[PBEsol + Boltzmann transport with a constant relaxation time] SrAu2Sn2 (P4/nmm), r2SCAN structure (remark: the same calculation in r2SCAN missed its lab check on Hall coefficients for a constant mean free path): ordinary low-field Hall coefficient RH for B ∥ a at 295 K (negative for electrons) = 5.90 ×10⁻¹⁰ m³/C, low-field ordinary Hall coefficient RH at 295 K for B ∥ c = -1.55 ×10⁻¹⁰ m³/C, ordinary ⟨RH⟩ (295 K, B → 0, orientation average) = 3.42 ×10⁻¹⁰ m³/C
[RPBE-D3//r2SCAN+rVV10] hexafluoroacetylacetone (enol) adsorbed on bare monoclinic ZrO2(-111), coverage 0.75 per nm², reacted: split into C5HO2F6 (on Zr) and H (on O), 1 O-H bond opened (remark: not checked against measurements; other products may be lower): reaction energy for chemisorption from the gas, with reaction at the surface (negative = exothermic) = -1.95 eV
[PBEsol ΔSCF on HSE06 geometries] amorphous HfO2/amorphous InGaZnO4 heterostructure, Hf atom (bonded to 6 O at 2.02 to 2.27 Å and 1 F at 2.19 Å; bonded to the added F; 2.2 Å into the amorphous HfO2 from the interface) at an O vacancy with added 2 F (charge +2; 0.9 Å into the amorphous HfO2 from the interface) in a stack (remark: atoms' shifts narrowly missed their lab check; one small model of the interface; includes a wider rearrangement of the stack; atoms move off their sites; the frozen core made Hf's shifts 21% too large in test molecules): ΔEB(Hf 4f) relative to the same atom in the defect-free system = 0.22 eV, initial-state term of ΔEB(Hf 4f) relative to the same atom in the defect-free model = 0.17 eV, final-state (screening) contribution to the Hf 4f binding energy shift relative to the same atom in the defect-free structure = 0.05 eV
[PBE0-D3(BJ)//ωB97X-D3(BJ)] the gas-phase ion-pair formation e⁻ + Rh(EtCp)(CO) → Rh(EtCp)⁻ + CO⁺ + e⁻ (remark: not checked against measurements; a ground state's spin is unsure): thermochemical onset at 0 K = 15.47 eV
[HSE06 ΔSCF on r2SCAN+rVV10 geometries] pristine rutile TiO2(110), C atom (in C2H6N; bonded to 3 H and N; one of 2 alike) of the adsorbed product of the step SiMe3(NMe2) → SiMe3* + NMe2*, θ = 0.87 nm⁻² (remark: not checked against measurements; the product may have lower forms): C 1s CLS (reference: C bonded to 3 H and 1 N in gaseous TMSDMA) = -0.06 eV
[scalar-relativistic r2SCAN] helium–technetium neutral-atom pair in isolation, for the lowest-energy unrestricted determinant found: expectation value of the total spin-squared operator S² at r = 0.3 Å = 3.75, expectation value of the total spin-squared operator S² at r = 0.35 Å = 3.75, expectation value of the total spin-squared operator S² at r = 0.4 Å = 3.75, expectation value of the total spin-squared operator S² at r = 0.45 Å = 3.75, expectation value of the total spin-squared operator S² at r = 0.5 Å = 3.75, expectation value of the total spin-squared operator S² at r = 0.6 Å = 3.76
[DD-PBE0 on HSE06 geometries] zinc-blende gallium arsenide, arsenic–gallium divacancy (V_As–V_Ga), Q = +1, S = 1/2, point group ~Cs (remark: sensitive to the k-mesh): net unpaired spin on all arsenic atoms combined = 0.85 electrons, net unpaired spin on all gallium atoms combined = 0.15 electrons
[DFT (r2SCAN)] alpha-germanium, carbon–hydrogen defect pair (C_Ge–H_i), spin magnetic moments of 1 and 0 μB in charge states 0 and -1, respectively, metastable in charge state -1 (remark: this method missed its lab check): (0/-1) thermodynamic transition level above the valence band edge = 0.39 eV, (0/-1) thermodynamic transition level below the conduction band edge = 0.06 eV
[r2SCAN on r2SCAN+rVV10 geometries] Hf2Si2O5N2 in non-crystalline form, reaction Hf-N + NH3 → Hf-NH2 + H-N of one molecule with one Hf-N bond, for one representative 2.33 Å Hf–N bond, attacked Hf coordinated by 6 O and 1 N, leaving N by 1 Si and 3 Hf, at 90°, 101° and 114° to the breaking bond (remark: not checked against measurements; a learned potential made the glass; other bonds change too; the search is unsure in glasses with a metal; includes a lasting rearrangement of the glass): initial-state energy (molecule next to the bond) referenced to the free gas and the bare glass = 0.86 eV
[LAK] lanthanum platinum borocarbide (I4/mmm, no. 139), r2SCAN-relaxed structure: mean Fermi velocity vF = 6.38 ×10⁵ m/s
[DFT (r2SCAN)] polar orthorhombic (Pca21) HfO2 with Ba on 3.12% of the cation sites and compensating vacancies on 1.56% of the O sites, (001) film at -3% biaxial strain, one quasi-random Hf31BaO63 cell, single domain, axis 1 the long one and 3 along the polarization as counted from fluorite (remark: not checked against measurements; functionals disagree widely): effective thin-film piezoelectric coefficient d33,f (substrate-clamped, along the surface normal) = -0.96 pm/V
[r2SCAN+rVV10 on rev-vdW-DF2 geometries] clean molybdenum (110) surface, ordered monolayer of the alkyne C20H38 (R-C≡CH → RCC* + ½ H2, R = octadecyl), surface density 4.77 molecules per nm², 1 in each cell (remark: not checked against measurements): SAM formation energy per molecule vs the unfunctionalized surface and gas-phase precursor (negative if exothermic) = -5.10 eV, work function Φ of the uncoated substrate = 4.76 eV
[r2SCAN+rVV10] polar orthorhombic (Pca21) Hf0.5Zr0.5O2 with Mg on 3.12% of the cation sites and compensating vacancies on 1.56% of the O sites, (111) film at +3% biaxial strain, one quasi-random Zr16Hf15MgO63 cell (remark: not checked against measurements): εr^S (static, mean) = 28.1, film k value (static, out-of-plane, fixed strain) = 26.4, ε∞ (mean) = 4.81, κ along the long axis a (static, fixed strain) = 21.5, constant-strain static dielectric constant, b-axis component = 30.6, clamped static relative permittivity along the polar axis c = 32.2
[a collision-limit estimate on r2SCAN-D4//PBE0-D3(BJ)] the gas-phase reaction TaF4(OEt) → TaF4 + OEt (remark: not checked against measurements): log10 of an upper bound on the high-pressure rate constant in s⁻¹ at 200 °C = -28.1, log10 of an upper bound on the high-pressure rate constant in s⁻¹ at 300 °C = -19.7, log10 of an upper bound on the high-pressure rate constant in s⁻¹ at 400 °C = -13.9
[DFT (r2SCAN)] bixbyite indium oxide (Ia-3, no. 206), fluorine–hydrogen defect pair (F_i–H_i), charge 0, C1 symmetry, local vibrational mode: the 4th highest of 6, mostly of atoms other than the defect's H and F (remark: its lab check passed, but had no case like this): Δω_harm (¹⁶O → ¹⁸O at an O site 2.44 Å from the defect F) = -25.1 cm^-1
[ωB97M-V/SMD//B3LYP-D4] attack by two HF(aq) on the SiN_x model cluster SiF3-NHSiH3 with rupture of the Si–N bond, 3 more waters included explicitly, 1 mol dm⁻³ etchant with its components already associated, proceeds associatively (remark: this method missed its lab check): Gibbs free energy change from the separated reactants to the product complex at 25 °C = -74.3 kJ/mol